Computed values

Compound	Case	Theory	Remark	Quadrupole coupling C_Q of ¹¹⁵In [MHz]
a-InGaZnO4	In atom (bonded to 6 O; 3.76 Å from the defect) at an O vacancy holding one H (charge -1; as H on metal; the missing O was bonded to 1 In, 1 Ga and 2 Zn; nearest metals Ga at 2.0 Å, In at 2.1 Å, Zn at 2.3 Å, Zn at 2.4 Å and In at 3.6 Å)	HSE06 on r²SCAN geometries	such values missed their lab check, which had only other elements; a learned potential made the glass; it may ionize in a larger cell; metals trap two of the electrons, and in HSE06 such forms are almost never as stable as charge +1; the sign means little, as η is near 1	103